Within LDA, orthorhombic ScAlN₂ in Imma, #74 is found to have a configurational energy (P4/mmm ordering taken as zero) of -54.73 meV/atom.
Within HSE, cubic ScGaN₂ in Fd3̄m, #227 (remark: doubtful: it includes the strain energy of another functional's geometry) is found to have a configurational energy (P4/mmm ordering taken as zero) of -53.79 meV/atom.